| Formula | Symmetry | Case | Functional | Thermopower at room temperature for a doping level of 1e+18 cm⁻³ [μV K⁻¹] | Thermopower at room temperature for a doping level of 1e+19 cm⁻³ [μV K⁻¹] | Thermopower at room temperature for a doping level of 1e+20 cm⁻³ [μV K⁻¹] | Thermopower at room temperature for a doping level of 1e+21 cm⁻³ [μV K⁻¹] |
|---|---|---|---|---|---|---|---|
| Ca6Ge2O | Fm-3m, no. 225 | CB electrons | HSE06 + spin-orbit coupling | -375 | -187 | -57 | -36 |